DFT results

Formula, Space group, System, Functional, Remark, Summed spin population Σρ(Cd) [electrons], Summed spin population Σρ(Ga) [electrons], Summed spin population Σρ(P) [electrons]
zinc-blende gallium phosphide, F-43m, "V_P–Cd_Ga, Q = +1, S = 1/2, point group ~Cs", PBEsol on HSE06 geometries, this charge is never the stable one, 0.12, 0.59, 0.29